DFT results

With PW91, we obtain for BaCu2PI [I4mm] (on the lattice of BaCu2PBr) a calculated energy band gap of 0.28 eV.
With HSE06@PBE, we obtain for K2TaNbO6 [Pm, no. 6] (-1.5% biaxial strain in the (001) plane) a calculated energy band gap of 3.68 eV. Experimentally, unstrained KTa0.5Nb0.5O3 (alloy) has a band gap of 3.6 eV.
Calculations on a sheet of W2S3Se with HSEsol yield a calculated energy band gap of 2.35 eV.
With RPBE, we obtain for BaPbOS [R3m, no. 160] (-1% uniaxial strain along [0001]) a calculated energy band gap of 1.98 eV.
Calculations on ordered Cs0.5Rb0.5Cl [P-3m1, no. 164] with GW (G0W0@PBE) yield a calculated energy band gap of 7.62 eV.
With PBE+D3(BJ), we obtain for Bi3InS3Se3 [R3m, no. 160] a calculated energy band gap of 0.46 eV.
Calculations on CdZnSnO4 [Imma] with HSE06@PBE yield a calculated energy band gap of 2.08 eV.
With rSCAN, we obtain for a 2D form of HfPtSe2Te2 a calculated energy band gap of 0.38 eV.
Calculations on PbNbCSn [P3m1, no. 156] with PBEsol yield a calculated energy band gap of 0.00 eV.
With PBEsol, we obtain for Fe3Co2 [Fmmm, no. 69] (-1% biaxial strain in the (100) plane) a calculated energy band gap of 0.00 eV.
Calculations on W3ReO12 [Cm, no. 8] (at 5 GPa) with SCAN yield a calculated energy band gap of 0.00 eV.
With HSE06@PBE, we obtain for C2SiN4 [I-42d, no. 122] a calculated energy band gap of 4.05 eV.